DFT results

[r2SCAN+rVV10] RaHfSe3 (space group C2/m), no spin: formation energy from the elements = -1.89 eV/atom
[r2SCAN+rVV10] Mg3BeTe4 (space group P-43m): formation energy from the elements = -0.85 eV/atom
[DFT (r2SCAN)] rhombohedral Pd2H3 (space group R-3c, no. 167): formation energy from the elements = 0.00 eV/atom
[hybrid DFT (HSE06)] HfTiNb4O8N4 (space group Pc): formation energy from the elements = -2.35 eV/atom
[DFT (r2SCAN)] triclinic Sn2Ir4CaSb10 (space group P1, no. 1): formation energy from the elements = -0.46 eV/atom
[r2SCAN+rVV10] BiNb3SbTe5 (space group Fmm2): formation energy from the elements = -0.46 eV/atom
[r2SCAN+U] tetragonal NiMg7O8 (space group P4/nmm, no. 129): formation energy from the elements = -2.82 eV/atom
[DFT (r2SCAN)] BSb3N (space group P321): formation energy from the elements = -0.53 eV/atom
[hybrid DFT (HSE06)] B1 calcium polonide: formation energy from the elements = -1.59 eV/atom
[HSE06+D3] rhombohedral Be2Li2S3 (space group R-3m, no. 166): formation energy from the elements = -1.14 eV/atom
[DFT (r2SCAN)] rhombohedral AlCrB2O6 (space group R-3, no. 148): formation energy from the elements = -2.74 eV/atom
[DFT (r2SCAN)] LiGaO2 (space group Cm): formation energy from the elements = -2.19 eV/atom